Within DFT (r2SCAN), TiHf2NbC4(11-20) surface [R3m] (6.4 Å film) is found to have a surface formation energy of 3.56 J m⁻².
Within hybrid DFT (HSE06), neutral interstitial Ga (Ga_i) in AgHg2GaSe4 [I-42m] (32-atom cell) is found to have a calculated widest DOS gap near the Fermi level E_F of 0.653 eV and a calculated gap between the highest occupied and lowest unoccupied levels of 0.000 eV.
Within DFT (PBEsol), BaMnAs2O8(100) surface [C2/m] (4.0 Å film) (remark: not the ground state) is found to have an EA of 6.43 eV.
P substituting for S (PS) (next to 1 Ag and 3 In) in AgInS2 (silver indium disulfide) [Pmn2_1] (1 in 16) was studied in DFT (LDA), where its density of states N(E) averaged over approximately E_F ± 0.4 eV equals 0.140 states/eV per atom.
Within hybrid DFT (HSE06), a (010) film of LuYO4 (about 7 Å thick (on the ordered crystal's own axes), with Sc for the outermost Lu) is found to have an EA of 1.29 eV.
BaOsRhP2 [I-4m2] was studied in DFT (r2SCAN), where its density of states N(E) averaged over approximately E_F ± 0.4 eV equals 0.354 states/eV per atom.
A neutral Cu vacancy defect (VCu) in CsLiCu2Br4 [I222] (32-atom cell) was studied in DFT (PBEsol) (remark: doubtful), where its total magnetization of the cell equals 0.932 μB.
The (001) surface of Sc2Mo2C3 [C2/m] (15.5 Å film) was studied in DFT (LDA), where its density of states N(E) averaged over approximately E_F ± 0.2 eV equals 0.564 states/eV per atom.
Within DFT (PBEsol), a neutral Rh antisite on the Si site (RhSi) in Sr2RuRhSi2 [P-4m2] (24-atom cell, from the pure elements) is found to have a formation energy of 2.50 eV.
Bi substituting for Sn (BiSn) in Hf2ZrSnSe8 [P3m1] (1 in 4) was studied in rVV10 (remark: doubtful: the moment doesn't fit the electron count, so bands are partly filled on this k-mesh), where its total magnetization of the cell equals 0.507 μB and its maximum spin magnetic moment on a single atom equals 0.047 μB.
F substituting for O (FO) (site 3 of 9) in La3YSc2O9 [Cm] (1 in 27) was studied in r2SCAN+D3(BJ), where its total magnetization of the cell equals 1 μB and its maximum spin magnetic moment on a single atom equals 0.054 μB.
Within hybrid DFT (HSE06), YCuP(11-20) surface [P-6m2] (5.8 Å film) (remark: doubtful: it includes the strain energy of another functional's geometry) is found to have a surface formation energy of 1.47 J m⁻².
Within DFT (PBEsol), a (10-10)-oriented slab of LaNi2Ga (about 11 Å thick (on the ordered crystal's own axes), with Ce for the outermost La) is found to have a mean nearest-neighbour distance of 2.450 Å, a thickness excluding van der Waals radii of 9.457 Å and a distance from a substituted site to the nearest host atom in the film of 2.302 Å.
Within MACE-MPA-0 (machine-learned potential), Ti4AuGaC2(11-20) surface [P-6m2] (6.1 Å film) is found to have a surface formation energy of 2.08 J m⁻².
La2Sc2BiSb [I4mm] was studied in DFT (PBEsol), where its incompressibility equals 65 GPa.
Within OFR2, Pb substituting for In (site 2 of 2) in Ni6In2SnSb [P2] (1 in 6) is found to have a density of states N(E) averaged over approximately E_F ± 0.4 eV of 0.607 states/eV per atom.
A (10-10)-oriented slab of Au5Al (about 13 Å thick ({11-20} on the underlying hexagonal axes)) was studied in hybrid DFT (HSE06) (remark: doubtful), where its vacuum work function equals 4.88 eV.
P substituting for S (PS) (site 4 of 8) in CdZnS2 [Pm] (1 in 16) was studied in DFT (PBEsol) (remark: doubtful: the moment doesn't fit the electron count, so bands are partly filled on this k-mesh), where its calculated widest DOS gap near the Fermi level E_F equals 0.862 eV and its calculated gap between the highest occupied and lowest unoccupied levels equals 0.000 eV.
Within PET-OMAD-S (machine-learned potential), Ti2ZnAl2Ga [P2/m] is found to have a volume of 15.2 Å³/atom.
Within HISS, Pt3Ag2(110) surface [I4/mmm] (5.9 Å film) is found to have a density of states N(E) averaged over approximately E_F ± 0.2 eV of 0.510 states/eV per atom.
Within PET-OMAD-S (machine-learned potential), Si substituting for Ga (SiGa) (site 3 of 3) in Ga3Al5P5As3 [Cm] (1 in 6) is found to have a substitutional energy of 0.50 eV.
P substituting for N (PN) (3-fold site) in BaHf3N4 [P6_3/mmc] (1 in 24) was studied in DFT (PBEsol), where its density of states N(E) averaged over approximately E_F ± 0.4 eV equals 0.260 states/eV per atom.
Within DFT (LDA), Pd substituting for W (PdW) in WRh3 [P6_3/mmc] (1 in 6) is found to have a density of states N(E) averaged over approximately E_F ± 0.4 eV of 0.913 states/eV per atom.
In2Sn5(100) surface [Immm] (8.5 Å film) was studied in HSE12, where its calculated bandgap equals 0.00 eV.
YPd2Si(10-10) surface [P6_3/mmc] (7.3 Å film) was studied in hybrid DFT (HSE06), where its calculated bandgap equals 0.00 eV.
Within BEEF-vdW, a neutral Nb vacancy defect (VNb) (next to 4 Mn and 10 Nb) in Nb5Mn [P4/mmm] (24-atom cell, Nb-rich) (remark: doubtful: it includes the strain energy of another functional's geometry) is found to have a formation energy of 3.50 eV.
CrTiZrN3(110) surface [I4mm] (8.7 Å film) was studied in HSE12, where its magnetic moment per atom equals 0.50 μB per atom.
Mg7In2Ga2 [C2/m] was studied in hybrid DFT (HSE06), where its density of states N(E) averaged over approximately E_F ± 0.4 eV equals 0.309 states/eV per atom.
Within DFT (r2SCAN), W substituting for Ta (WTa) in TaNb2Rh3 [P4/mmm] (1 in 4) is found to have a lattice constant a of 2.842 Å, a lattice constant c of 11.54 Å, an average distance from the dopant site to its 12 nearest neighbors of 2.777 Å and a volume change per atom of -0.596 %.
FeRhCo2(100) surface [I-4m2] (5.4 Å film) was studied in hybrid DFT (HSE06), where its calculated bandgap equals 0.00 eV.
Within DFT (r2SCAN), Ba2CaLaTe4 [P2/m] is found to have a mean bond length at the Ba site for 6-fold coordination of 3.478 Å.
Within hybrid DFT (HSE06), MnPt3(0001) surface [P6_3/mmc] (4.5 Å film) (remark: doubtful: it includes the strain energy of another functional's geometry) is found to have a surface formation energy of 1.48 J m⁻².